Simulation summary

Compound & Symmetry & System & Method & Result & lab value \\
\hline
AlOsO4 & Cmmm & - & r2SCAN & ρ_calc 7.88 g/cm3; E_coh per atom 5.83 eV atom⁻¹; DOS at EF 0.08 per eV per atom & - \\
cobalt oxyfluoride & P4_2/m & - & r²SCAN+U & net spin moment 0.00 Bohr magnetons per atom & - \\
Ba2NiMnO6 & Fm-3m & - & r²SCAN+U & net spin moment 0.70 Bohr magnetons per atom & - \\
BaInI3 & R3c & - & HSE06 & calculated Eg (direct) 3.47 eV & - \\
BaMg4SnSb2 & R-3m & - & HSE06 & calculated Eg (direct) 1.48 eV & - \\
CaZrN2 & R-3m & - & r²SCAN, quasi-harmonic to first order & r2SCAN-calculated average linear thermal expansivity at room temperature 9.6 ppm/K; mean αL (r²SCAN, 300–1000 K) 10.8 ppm/K; r2SCAN Grüneisen parameter γ at room temperature 1.99; r2SCAN thermal pressure coefficient at room temperature 4.90 MPa/K & - \\
Sr2ZrSnO6 & P21/c & - & HSE06 & calculated bandgap 5.94 eV & - \\
CrV2O7 & C2/m & element: Li & r2SCAN & average Li insertion potential 2.75 V; theoretical specific capacity for lithium insertion 192 mAh/g & - \\
L12 MnNi3 & Pm-3m & double counting: fixed, kelvin: 1200 & PBEsol+DMFT at 1200 K with a fixed double counting, paramagnetic & DMFT bandgap Eg in the PM phase 0.0 eV; maximum single-axis long-lived local moment of the paramagnetic phase from DMFT 3.4 Bohr magnetons; largest DMFT instantaneous on-site magnetic moment (z component) 3.59 Bohr magnetons & MnNi3 (ordered fcc, Pm-3m): band gap = 0 eV (metallic, no gap) \\
RbCrVCl7 & P4_2/mmc & - & the learned potential PET-OMATPES, at its own relaxed structure and not DFT's & MLIP-relaxed volume 24.19 Å^3/atom; formation energy ΔEf with structures relaxed and evaluated by a machine-learned interatomic potential -1.690 eV atom⁻¹; energy relative to competing phases from a machine-learning potential at its own optimized geometries 72 meV atom⁻¹ & - \\
monoclinic AlNbO4 & C2/m & - & PBE & formation energy -2.83 eV atom⁻¹ & - \\
PO2Cl3 & Pc & - & r²SCAN+D4 & calculated Eg (direct) 3.33 eV & - \\
Cs2SnAs2 & Ibam & - & r2SCAN & formation energy -0.58 eV atom⁻¹ & - \\
LiHgZr2Te4 & P-3m1 & - & r2SCAN & shear modulus G 12 GPa; Young's modulus 31 GPa & - \\
calcite-type vanadium borate & - & - & HSE06 & calculated Eg (direct) 2.90 eV; ρ_calc 4.08 g/cm3 & - \\
strontium scandate & Pnma & - & DD-r²SCANH with spin-orbit coupling & calculated bandgap 6.18 eV & - \\